DFT results

GGA-PBE predicts that the (11-20) surface of Ga4P2AsSb [R3m] (6.1 Å film) has an average distance from each atom to its closest neighbor of 2.423 angstrom, a separation of the film's two opposite outermost atomic planes of 4.996 angstrom and a closest atom–atom distance of 2.346 angstrom.

LDA gives CdHgSSe(11-20) surface [R3m] (8.4 Å thin film) an average distance from each atom to its closest neighbor of 2.483 angstrom, a separation of the film's two opposite outermost atomic planes of 6.856 angstrom and a closest atom–atom distance of 2.448 angstrom.

GGA-PBE gives a (100)-oriented film of IrCo2Ni (~10 Å slab cut parallel to {100} of the tetragonal parent structure, with Rh occupying the outermost Co sites) an average distance from each atom to its closest neighbor of 2.500 angstrom, a separation of the outermost nuclei along the surface normal of 8.935 angstrom and a nearest-neighbor distance between a substituted site and the rest of the film of 2.499 angstrom.

GGA-PBE predicts that a (010) slab of BiNbO4 (bismuth niobate) [P2/c] (11.5 Å thin film) has an average distance from each atom to its closest neighbor of 1.978 angstrom, a separation of the film's two opposite outermost atomic planes of 10.37 angstrom and a closest atom–atom distance of 1.817 angstrom.

GGA-PBEsol predicts that a (001)-oriented film of Sr2VO4 (about 13 Å thick, with lead in place of the outermost strontium) has an average distance from each atom to its closest neighbor of 2.105 angstrom, a separation of the outermost nuclei along the surface normal of 10.17 angstrom and a nearest-neighbor distance between a substituted site and the rest of the film of 2.671 angstrom.

GGA-PBE predicts that wurtzite zinc oxide(10-10) surface (5.7 Å thin film) has an average distance from each atom to its closest neighbor of 1.900 angstrom, a separation of the film's two opposite outermost atomic planes of 3.848 angstrom and a closest atom–atom distance of 1.878 angstrom.

GGA-PBE predicts that the (110) surface of Zr2CN [P4/mmm] (9.3 Å film) has an average distance from each atom to its closest neighbor of 2.238 angstrom, a separation of the film's two opposite outermost atomic planes of 7.064 angstrom and a closest atom–atom distance of 2.138 angstrom.

GGA-PBEsol predicts that Ge3C(11-20) surface [P-6m2] (9.0 Å thin film) has an average distance from each atom to its closest neighbor of 2.094 angstrom, a separation of the film's two opposite outermost atomic planes of 8.832 angstrom and a closest atom–atom distance of 1.354 angstrom.

GGA-PBEsol predicts that the (100) surface of GeSiO4 [P-421m] (4.3 Å film) has an average distance from each atom to its closest neighbor of 1.743 angstrom, a separation of the film's two opposite outermost atomic planes of 4.025 angstrom and a closest atom–atom distance of 1.705 angstrom.

GGA-PBE gives a (001) slab of rutile (titanium dioxide) (5.9 Å thin film) an average distance from each atom to its closest neighbor of 1.798 angstrom, a separation of the film's two opposite outermost atomic planes of 4.736 angstrom and a closest atom–atom distance of 1.778 angstrom.

GGA-PBEsol gives Ta4WC5(010) surface [Immm] (6.6 Å thin film) an average distance from each atom to its closest neighbor of 2.135 angstrom, a separation of the film's two opposite outermost atomic planes of 4.613 angstrom and a closest atom–atom distance of 1.998 angstrom.

r²SCAN predicts that CsAg3S2(100) surface [C2/m] (14.6 Å thin film) has an average distance from each atom to its closest neighbor of 2.650 angstrom, a separation of the film's two opposite outermost atomic planes of 14.88 angstrom and a closest atom–atom distance of 2.312 angstrom.

GGA-PBE gives Mg4PdZn(100) surface [C2/m] (15.1 Å thin film) an average distance from each atom to its closest neighbor of 2.769 angstrom, a separation of the film's two opposite outermost atomic planes of 13.18 angstrom and a closest atom–atom distance of 2.739 angstrom.

GGA-PBE gives MgPb(11-20) surface [R-3m] (3.6 Å thin film) an average distance from each atom to its closest neighbor of 2.929 angstrom, a separation of the film's two opposite outermost atomic planes of 1.946 angstrom and a closest atom–atom distance of 2.929 angstrom.

GGA-PBE gives IrCuAl4(100) surface [I422] (12.2 Å thin film) an average distance from each atom to its closest neighbor of 2.512 angstrom, a separation of the film's two opposite outermost atomic planes of 10.90 angstrom and a closest atom–atom distance of 2.452 angstrom.

PBE+D3(BJ) predicts that a 2D sheet of HfSSe [R3m] (3 layers thick) has an average distance from each atom to its closest neighbor of 2.598 angstrom, a separation of the outermost nuclei along the surface normal of 15.68 angstrom and a mean layer spacing of 6.215 angstrom.

LDA gives Hg4ZnTe5(100) surface [Imm2] (6.7 Å thin film) an average distance from each atom to its closest neighbor of 2.672 angstrom, a separation of the film's two opposite outermost atomic planes of 4.966 angstrom and a closest atom–atom distance of 2.538 angstrom.

r²SCAN gives the (11-20) surface of TiSi3C4 [P3m1] (7.8 Å film) an average distance from each atom to its closest neighbor of 1.849 angstrom, a separation of the film's two opposite outermost atomic planes of 6.633 angstrom and a closest atom–atom distance of 1.755 angstrom.

GGA-PBEsol predicts that Heusler LiPd2Ga(110) surface [Fm-3m] (4.2 Å thin film) has an average distance from each atom to its closest neighbor of 2.585 angstrom, a separation of the film's two opposite outermost atomic planes of 3.154 angstrom and a closest atom–atom distance of 2.532 angstrom.

GGA-PBEsol predicts that V3B4(100) surface [Immm] (5.9 Å thin film) has an average distance from each atom to its closest neighbor of 1.930 angstrom, a separation of the film's two opposite outermost atomic planes of 4.529 angstrom and a closest atom–atom distance of 1.715 angstrom.

r²SCAN predicts that ZrVN2(10-10) surface [R-3m] (5.4 Å thin film) has an average distance from each atom to its closest neighbor of 2.016 angstrom, a separation of the film's two opposite outermost atomic planes of 4.609 angstrom and a closest atom–atom distance of 1.863 angstrom.

GGA-PBEsol gives RuAl2(110) surface [I4/mmm] (4.4 Å thin film) an average distance from each atom to its closest neighbor of 2.558 angstrom, a separation of the film's two opposite outermost atomic planes of 2.260 angstrom and a closest atom–atom distance of 2.558 angstrom.

GGA-PBE predicts that CdZn3S2Se2(11-20) surface [P3m1] (6.0 Å thin film) has an average distance from each atom to its closest neighbor of 2.382 angstrom, a separation of the film's two opposite outermost atomic planes of 4.758 angstrom and a closest atom–atom distance of 2.275 angstrom.

GGA-PBE gives the (100) surface of TiVO4 [I-4m2] (3.8 Å film) an average distance from each atom to its closest neighbor of 1.820 angstrom, a separation of the film's two opposite outermost atomic planes of 2.249 angstrom and a closest atom–atom distance of 1.725 angstrom.